| Compound | Functional | Remark | Result |
|---|---|---|---|
| non-crystalline 70.1SiO2·19.5Na2O·10.4B2O3 | r2SCAN+rVV10 | a learned potential made the glass | dens. 2.26 g/cm^3 |
| non-crystalline 48.1Ta2O5·40ZrO2·11.9SiO2 | r2SCAN+rVV10 | a learned potential made the glass | dens. 6.81 g/cm^3 |
| non-crystalline 59.2ZrO2·29.1HfO2·11.7La2O3 | r2SCAN+rVV10 | a learned potential made the glass | mass density ρm 6.694 g/cm^3; E 122.188 GPa; cation coordination number (mean) 6.635; avg. bond length 2.216 Å; formation energy E_f -3.720 eV atom⁻¹ |
| non-crystalline 82.3ZrO2·13.5SrO·4.2Sc2O3 | r2SCAN+rVV10 | a learned potential made the glass | mass density ρm 5.179 g/cm^3; E 121.319 GPa; cation coordination number (mean) 6.509; avg. bond length 2.199 Å; formation energy E_f -3.644 eV atom⁻¹ |
| non-crystalline Al0.59Si0.41O1.157N0.365 | a learned potential | - | ρ_mass 2.802 g/cm^3; atomic density (N) 83.343 atoms/nm³; mean coordination number (CN) of cations 4.192 |
| non-crystalline Si0.78Zr0.22O1.505N0.33 | r2SCAN+rVV10 | a learned potential made the glass | mass density ρm 2.944 g/cm^3; E 85.577 GPa; cation coordination number (mean) 4.290; avg. bond length 1.766 Å; formation energy E_f -2.682 eV atom⁻¹ |
| non-crystalline Al0.5La0.5O0.614N0.59 | r2SCAN+rVV10 | a learned potential made the glass | mass density ρm 5.088 g/cm^3; E 96.127 GPa; cation coordination number (mean) 5.045; avg. bond length 2.250 Å; formation energy E_f -2.426 eV atom⁻¹ |
| amorphous Sn73W19In8 oxide | r2SCAN+rVV10 | a learned potential made the glass | dens. 6.37 g/cm^3 |
| amorphous Ta64Hf36 oxide | r2SCAN+rVV10 | a learned potential made the glass | mass density ρm 7.814 g/cm^3; E 97.637 GPa; cation coordination number (mean) 5.766; avg. bond length 2.007 Å; formation energy E_f -3.235 eV atom⁻¹ |
| non-crystalline Si0.74Y0.18Al0.08O1.654N0.144 | a learned potential | - | ρ_mass 2.848 g/cm^3; atomic density (N) 71.171 atoms/nm³; mean coordination number (CN) of cations 4.417 |
| amorphous La58Hf36Si6 oxide | r2SCAN+rVV10 | a learned potential made the glass | mass density ρm 7.043 g/cm^3; E 87.232 GPa; cation coordination number (mean) 6.388; avg. bond length 2.322 Å; formation energy E_f -3.709 eV atom⁻¹ |
| amorphous Fe82P13Zr5 | r2SCAN | a learned potential made the glass | mass density ρm 7.211 g/cm^3; mean coordination number ⟨r⟩ 12.454; avg. bond length 2.611 Å; formation energy E_f -0.078 eV atom⁻¹ |